{"formula": "Cd3PbSn2S6", "sg": "Pm", "xc": "r²SCAN0", "remark": "doubtful: it includes the strain energy of another functional's geometry", "energy relative to the composition-weighted average of Pb2SnS3 and Cd2SnS3 in their P21/m forms [meV/atom]": 27.93}